Computed values

| formula | space group | case | method | calculated VBM–CBM gap [eV] |
|---|---|---|---|---|
| WRu₂Ir | Cmcm | - | SCAN+rVV10 | 0.00 |
| (001)-oriented Sr₂Ga₃ surface | Cmcm | 10.8 Å slab | DFT-r2SCAN | 0.00 |